DFT results

We ran DFT (PBEsol) on Fe2Pd2Ni3 (C2/m) (+1.6% biaxial strain in the (001) plane) and found that its net magnetization is 1.18 μB/atom.
We ran TM on Ag1 Co1 (P3m1) (on the lattice of CoCu) and found that its net magnetization is 0.79 μB/atom.
We ran r2SCAN meta-GGA on FeCoPd6 (P4/mmm) and found that its net magnetization is 0.96 μB/atom.
We ran SOGGA11 on Cr1 Fe5 Pt1 (R3m) (on the lattice of CrFe5Ni) and found that its net magnetization is 0.20 μB/atom.